(0 1 0) TiMo surface [Cmmm], 4.7 Å thin film by DFT (PBE) -> surface energy γ 2.2 J/m²
NiCu5 [C2/m] by DFT (PBEsol) -> D(E) averaged from about 0.2 eV below to about 0.2 eV above E_F 0.420 states/eV per atom
(11-20) IGZO surface [R3m], 4.9 Å thin film by DFT-LDA (remark: doubtful: the cells may differ in a second way, such as a distortion that only some of them made, so their differences needn't come from the stated change) -> ionization potential (IP) 6.0 eV
HfGeO4 [Cmmm], B substituting for Ge, under -0.8% of biaxial strain in the (010) plane (on the ordered crystal's own axes), 1 in 4 by DFT (PBEsol) -> substitutional energy 1.8 eV
Ti4Al2CN [P-3m1], neutral V_Al defect, 32-atom supercell by DFT-LDA -> D(E) averaged from about 0.4 eV below to about 0.4 eV above E_F 0.554 states/eV per atom
TaMoSe4 [P-6m2], neutral V_Se defect (next to 3 Mo), -0.75% biaxial (0001) strain, 24-atom supercell, elemental reference states by PET-OMat-S (machine-learned potential) (remark: doubtful: it includes the strain energy of another functional's geometry) -> formation energy 3.0 eV
MoNi4 [I4/m], (001) surface, 5.3 Å film by DFT (PBE) (remark: doubtful: it includes the strain energy of another functional's geometry) -> surface energy γ 2.5 J/m²
(1 1 1) diiridium phosphide surface [Fm-3m], 9.7 Å thin film by rev-vdW-DF2 -> work function φ 5.3 eV